{"compound": "Mg3LiAg2", "space_group": "P4/mmm", "method": "r2SCAN meta-GGA", "E_form [eV atom⁻¹]": -0.18}
{"compound": "La2Pt2Ag", "space_group": "Cmmm", "method": "r2SCAN-L", "remark": "doubtful: it includes the strain energy of another functional's geometry", "E_form [eV atom⁻¹]": -0.92}
{"compound": "GeSb2Te4", "space_group": "I-4m2", "method": "vdW-DF3-opt1", "E_form [eV atom⁻¹]": 0.00, "measured": "GeSb2Te4 (phase not stated): formation enthalpy = -92 kJ/mol"}
{"compound": "CdPdPtGe2", "space_group": "I-4m2", "method": "r2SCAN+SOC", "E_form [eV atom⁻¹]": -0.21}
{"compound": "Al3GaN3P", "space_group": "P1", "method": "DFT (PBEsol)", "E_form [eV atom⁻¹]": -0.90}
{"compound": "Zr2VAu", "space_group": "P4/mmm", "method": "SCAN", "remark": "doubtful: it includes the strain energy of another functional's geometry", "E_form [eV atom⁻¹]": -0.33}
{"compound": "TiAs2O6F2", "space_group": "P-3m1", "method": "SevenNet-0+D3(BJ) (machine-learned potential)", "E_form [eV atom⁻¹]": -1.86}
{"compound": "Ba2SnZr3O9", "space_group": "P4/mmm", "method": "DFT (PBEsol)", "E_form [eV atom⁻¹]": -3.09}
{"compound": "CaCuBi", "space_group": "Pnma", "method": "SOGGA", "E_form [eV atom⁻¹]": -0.47}
{"compound": "Cu3AgCd2Si2Te8", "space_group": "C2", "method": "OFR2", "remark": "doubtful: it includes the strain energy of another functional's geometry", "E_form [eV atom⁻¹]": -0.17}
{"compound": "Cu2HgGeSe3Te", "space_group": "Amm2", "method": "PET-MAD-S 1.6 (machine-learned potential)", "E_form [eV atom⁻¹]": -0.25}
{"compound": "MnNiTe", "space_group": "R3m", "method": "DFT (PBEsol)", "E_form [eV atom⁻¹]": -0.08}
{"compound": "Hf3Zr2In3", "space_group": "Immm", "method": "SOGGA", "remark": "doubtful: it includes the strain energy of another functional's geometry", "E_form [eV atom⁻¹]": -0.25}
{"compound": "IrPdGe2Si2", "space_group": "R-3m", "method": "r2SCAN-L", "remark": "doubtful: it includes the strain energy of another functional's geometry", "E_form [eV atom⁻¹]": -0.12}
{"compound": "LiScPb2O6", "space_group": "R3", "method": "AM05", "remark": "doubtful: it includes the strain energy of another functional's geometry", "E_form [eV atom⁻¹]": -1.76}
{"compound": "CsAgCdTe2", "space_group": "I-4m2", "method": "RPA@r2SCAN", "E_form [eV atom⁻¹]": -0.73}
{"compound": "LiZrIrSn", "space_group": "P-43m", "method": "DFT-LDA", "remark": "doubtful: it includes the strain energy of another functional's geometry", "E_form [eV atom⁻¹]": -0.53}
{"compound": "YCoC", "space_group": "P4_2/mmc", "method": "r2SCAN+rVV10", "E_form [eV atom⁻¹]": -0.40}
{"compound": "CsRbCaFeH6", "space_group": "P3m1", "method": "DFT (PBEsol)", "E_form [eV atom⁻¹]": -0.28}
{"compound": "BaBi2O4", "space_group": "R-3m", "method": "r2SCAN+D3(BJ)", "E_form [eV atom⁻¹]": -1.81}
{"compound": "AgCd2InS4", "space_group": "I-42m", "method": "r2SCAN meta-GGA", "E_form [eV atom⁻¹]": -0.69}
{"compound": "La2V2B3", "space_group": "C2/m", "method": "rMS-RPBEl", "remark": "doubtful: it includes the strain energy of another functional's geometry", "E_form [eV atom⁻¹]": -0.03}
{"compound": "CaTiN2", "space_group": "I4_1/amd", "method": "DFT (PBEsol)", "E_form [eV atom⁻¹]": -1.35}
{"compound": "Ge3Te4", "space_group": "R-3m", "method": "rev-vdW-DF2", "E_form [eV atom⁻¹]": -0.06}
{"compound": "CuSiF6", "space_group": "P-31c", "method": "r2SCAN+rVV10", "E_form [eV atom⁻¹]": -2.79}
{"compound": "NdIrInGa4", "space_group": "P4/mmm", "method": "SevenNet-l3i5 (machine-learned potential)", "E_form [eV atom⁻¹]": -0.54}
{"compound": "Cu2CoSiTe4", "space_group": "I-42m", "method": "SevenNet-0 (machine-learned potential)", "remark": "not the ground state", "E_form [eV atom⁻¹]": -0.07}
{"compound": "TiPtTe4", "space_group": "P2/m", "method": "vdW-DF-C09", "remark": "doubtful: it includes the strain energy of another functional's geometry", "E_form [eV atom⁻¹]": -0.40}
{"compound": "Na2LiCu3C6", "space_group": "R32", "method": "HSE06 hybrid DFT", "remark": "doubtful: it includes the strain energy of another functional's geometry", "E_form [eV atom⁻¹]": 0.29}
{"compound": "PtPd3Ni2Si3", "space_group": "Amm2", "method": "revTPSS", "remark": "doubtful: it includes the strain energy of another functional's geometry", "E_form [eV atom⁻¹]": -0.72}
{"compound": "BeHgZn8Se6Te4", "space_group": "C2", "method": "HSE06 hybrid DFT", "E_form [eV atom⁻¹]": -0.69}
{"compound": "double perovskite Ba2LuRuO6", "system": "input cell with Fm-3m symmetry", "method": "MACE-MPA-0 (machine-learned potential)", "E_form [eV atom⁻¹]": -2.63}